DFT results

With PBEsol on HSE06 geometries, we obtain for Sc on Hf's site next to Ta on Hf's site in monoclinic HfO2 (P21/c) (charge -1, spin 1/2, about C1 symmetry, nucleus: Hf with 7 O at 2.05 to 2.25 Å, 3.44 Å from the atom with the most spin) a net spin on the atom (in its Voronoi cell) of 0.019 electrons.
Calculations on a cobalt-for-silicon substitution (Co_Si) in 3C-CSi (F-43m, cubic) (3C polytype, charge 0, spin 1/2, about Cs symmetry, nucleus: Si with 4 C at 1.88 to 1.90 Å, 3.08 Å from the atom with the most spin, mean of 2 alike, the lower in isotropic coupling's size of 2 such) with r2SCAN on HSE06 geometries yield a net spin on the atom (in its Voronoi cell) of 0.002 electrons.